Crystal; Symmetry; Case; Functional; Remark; Result
MoRu2; -; (0001) film, about 13 Å thick, with Ni for the outermost Ru; r2SCAN; -; density of states within about 0.2 eV of the Fermi energy 0.873 states/eV per atom
Mg2Ga2Al3; C2/m; (100) surface, 9.5 Å film; HSE06; -; density of states within about 0.2 eV of the Fermi energy 0.209 states/eV per atom
tetragonal Co3Fe5(100); I4/mmm; film 4.0 angstroms in thickness; HSE06; -; "density of states within about 0.2 eV of the Fermi energy 0.245 states/eV per atom; maximum atom-resolved spin moment 3.282 μB"
cubic AlCo2Si(110); Fm-3m; film 7.9 angstroms in thickness; PBEsol; -; "density of states within about 0.2 eV of the Fermi energy 0.531 states/eV per atom; maximum atom-resolved spin moment 0.000 μB"
orthorhombic SnCdPbTe3; Imm2; -; vdW-DF2; -; density of states within about 0.2 eV of the Fermi energy 0.195 states/eV per atom
hexagonal CrMoW2N4(11-20); P-6m2; film 7.0 angstroms in thickness; HSEsol; -; density of states within about 0.2 eV of the Fermi energy 0.264 states/eV per atom
Sc3BiTe2; -; (001) film, about 12 Å thick (on the ordered crystal's own axes), with S for the outermost Te; r2SCAN; -; density of states within about 0.2 eV of the Fermi energy 0.888 states/eV per atom
tetragonal PtTi(110); P4/mmm; film 17.7 angstroms in thickness; r2SCAN; -; density of states within about 0.2 eV of the Fermi energy 1.132 states/eV per atom
BaRuRhP2; I-4m2; (100) surface, 4.0 Å film; PBEsol; doubtful; density of states within about 0.2 eV of the Fermi energy 0.661 states/eV per atom
AgCu4; P4/nmm; -; HSE12s; -; density of states within about 0.2 eV of the Fermi energy 0.223 states/eV per atom
Pd3Zn2Al2; R-3m; (0001) surface, 13.6 Å film; r2SCAN-L; -; density of states within about 0.2 eV of the Fermi energy 0.348 states/eV per atom
Zn2Co3Ge2; -; slab model of the (0001) surface, approximately 13 Å thick, indexed in the ordered unit cell, with Ag on the outermost Zn sites; r2SCAN; -; density of states within about 0.2 eV of the Fermi energy 0.707 states/eV per atom
MnRh2Al3; P4/mmm; -; HSEsol; -; "density of states within about 0.2 eV of the Fermi energy 0.226 states/eV per atom; spin polarization ratio near the Fermi energy 17.15 %; maximum atom-resolved spin moment 3.342 μB"
tetragonal AlAuTi(110); I4mm; film 8.3 angstroms in thickness; PBEsol; -; density of states within about 0.2 eV of the Fermi energy 0.938 states/eV per atom
rhombohedral W2Zr2C3(11-20); R-3m; film 4.7 angstroms in thickness; PBEsol; -; density of states within about 0.2 eV of the Fermi energy 0.542 states/eV per atom
orthorhombic ZnTa2Ti2(100); Fmmm; film 6.9 angstroms in thickness; PBEsol; -; density of states within about 0.2 eV of the Fermi energy 1.363 states/eV per atom